First-principles data

Crystal & Space group & Case & Functional & Remark & Result \\
\hline
cubic intermetallic Hf2MoPt & Fm-3m, #225 & - & DFT (LDA) & - & N(E) within ~0.4 eV of EF 0.440 states/eV per atom \\
Mn2Zn5 & C2/c & (001) surface, 10.2 Å film & DFT-PBEsol & not the ground state & calculated energy band gap 0.00 eV \\
rhombohedral BiFeO3 & R3c & Pd substituting for Fe, 1 in 6 & BEEF-vdW & - & total spin magnetic moment of the cell 3.994 Bohr magnetons; maximum site-projected spin moment 3.708 Bohr magnetons \\
c-Zr3N4 & I-43d, #220 & nickel dopant on a zirconium site, 1 out of 12 & PBEsol+U & - & calculated gap between the highest occupied and lowest unoccupied levels 0.000 eV \\